Calculated properties

| compound | space group | case | theory | remark | result |
|---|---|---|---|---|---|
| tetragonal ordered Hf$_{0.75}$Zr$_{0.25}$O$_{2}$ | #115 | +1% biaxial strain parallel to (100) | GGA-PBEsol | - | E$_{strain}$ 1.825 meV/atom; half-trace of the in-plane stress tensor (compression negative) 2.883 GPa |
| monoclinic Bi1 S1 Sb3 Se2 Te3 | #8 | [010]–[100] shear strain: +3.6% | PBE+D3(BJ) | - | E$_{strain}$ 3.004 meV/atom; stress in shear 0.899 GPa |
| LiF | Fm-3m | +0.8% uniaxial strain along [001] | GGA-PBEsol | - | E$_{strain}$ 0.132 meV/atom; uniaxial tensile stress (negative in compression) 0.783 GPa |
| monoclinic ordered GaTe$_{0.375}$Se$_{0.375}$S$_{0.25}$ | #8 | [010] axis strained uniaxially by +1.5% | PBE+D3(BJ) | - | E$_{strain}$ 1.288 meV/atom; uniaxial tensile stress (negative in compression) 1.118 GPa |
| orthorhombic Mo1 Nb1 Si6 W1 | #42 | under biaxial strain of +1.6% in the (001) plane, other dimensions fixed | PET-MAD-S 1.6 (machine-learned potential) | - | E$_{strain}$ 10.50 meV/atom; half-trace of the in-plane stress tensor (compression negative) 7.364 GPa |
| monoclinic ordered Sc$_{0.5}$Al$_{0.5}$BN$_{2}$ | #6 | [001] axis strained uniaxially by -2% | SevenNet-0 (machine-learned potential) | - | E$_{strain}$ 3.050 meV/atom; uniaxial tensile stress (negative in compression) -5.624 GPa |
| rhombohedral In1 O3 Sc1 | #161 | -4.5% biaxial strain parallel to (0001) | GGA-PBE | - | E$_{strain}$ 52.30 meV/atom; half-trace of the in-plane stress tensor (compression negative) -15.23 GPa |
| tetragonal ordered Ge$_{0.75}$Si$_{0.25}$ | #115 | -2% biaxial strain parallel to (100) | PET-MAD-S 1.6 (machine-learned potential) | - | E$_{strain}$ 8.454 meV/atom; half-trace of the in-plane stress tensor (compression negative) -3.112 GPa |
| trigonal Al1 As3 Ga2 | #156 | -1.5% biaxial strain parallel to (0001) | r²SCAN+rVV10 | - | E$_{strain}$ 5.713 meV/atom; half-trace of the in-plane stress tensor (compression negative) -2.801 GPa |
| ZrNbN2 | P-6m2 | -3% biaxial strain in the (0001) plane | SevenNet-l3i5 (machine-learned potential) | - | E$_{strain}$ 35.61 meV/atom; half-trace of the in-plane stress tensor (compression negative) -17.03 GPa |
| CdHgZn2Se4 | P3m1 | +3% biaxial strain in the (0001) plane | Stillinger-Weber (force field) | - | E$_{strain}$ 16.41 meV/atom; half-trace of the in-plane stress tensor (compression negative) 3.396 GPa |
| orthorhombic Cu$_{3}$AsS$_{4}$ | - | -1.6% biaxial strain parallel to (001) | PET-MAD-S 1.6 (machine-learned potential) | - | E$_{strain}$ 4.788 meV/atom; half-trace of the in-plane stress tensor (compression negative) -2.734 GPa |
| tetragonal Co1 Ru1 Si2 | #123 | +1.5% biaxial strain parallel to (001) | SevenNet-l3i5 (machine-learned potential) | - | E$_{strain}$ 1.991 meV/atom; half-trace of the in-plane stress tensor (compression negative) 1.901 GPa |
| orthorhombic Ni5 Pt1 Si3 | #38 | -1.2% biaxial strain parallel to (001) | PET-OMat-S (machine-learned potential) | doubtful: it relaxed to a cell whose proportions differ from the given one's by over 8% | E$_{strain}$ 2.523 meV/atom; half-trace of the in-plane stress tensor (compression negative) -2.772 GPa |
| orthorhombic niobia | #65 | [001] axis strained uniaxially by +2% | PET-OMAD-S (machine-learned potential) | - | E$_{strain}$ 10.19 meV/atom; uniaxial tensile stress (negative in compression) 11.54 GPa |
| LT-TiPtGe | - | -1% biaxial strain parallel to (111) | LDA | doubtful: it includes the strain energy of another functional's geometry | E$_{strain}$ -1.422 meV/atom |
| monoclinic hafnium dioxide | #14 | -1.5% biaxial strain parallel to (100) | GGA-PBE | - | E$_{strain}$ 7.146 meV/atom; half-trace of the in-plane stress tensor (compression negative) -6.322 GPa |
| 3R-copper indium oxide | - | +0.75% biaxial strain parallel to (0001) | r²SCAN | - | E$_{strain}$ 0.991 meV/atom; half-trace of the in-plane stress tensor (compression negative) 1.504 GPa |
| SnPtSe4 | - | sheet, +2.25% biaxial strain in its plane | optB88-vdW | - | E$_{strain}$ 10.42 meV/atom; mean in-plane stress (σ$_{xx}$ + σ$_{yy}$)/2 (negative in compression) 1.693 N/m |
| ordered Zr$_{0.5}$Ti$_{0.5}$Se$_{2}$ | - | 2D sheet, in-plane strain: +1.6%, biaxial | r²SCAN | - | E$_{strain}$ 5.194 meV/atom; mean in-plane stress (σ$_{xx}$ + σ$_{yy}$)/2 (negative in compression) 1.291 N/m |
| glaserite-type K$_{1.5}$Na$_{0.5}$CrO$_{4}$ | - | [0001] axis strained uniaxially by -2% | LDA | - | E$_{strain}$ 1.783 meV/atom; uniaxial tensile stress (negative in compression) -2.044 GPa |
| monoclinic ordered In$_{0.5}$Ga$_{0.5}$P$_{0.625}$As$_{0.375}$ | #8 | [010] axis strained uniaxially by -0.8% | GGA-PBE | - | E$_{strain}$ 0.504 meV/atom; uniaxial tensile stress (negative in compression) -0.768 GPa |
| trigonal ordered CuIn$_{0.5}$Al$_{0.5}$O$_{2}$ | #164 | [1$\bar{1}$00] axis strained uniaxially by +2.4% | GGA-PBE | - | E$_{strain}$ 2.822 meV/atom; uniaxial tensile stress (negative in compression) 3.060 GPa |
| Cd5S2Se2Te | I-4m2 | +1.5% biaxial strain in the (100) plane, other dimensions held | LDA | - | E$_{strain}$ 4.985 meV/atom; half-trace of the in-plane stress tensor (compression negative) 1.894 GPa |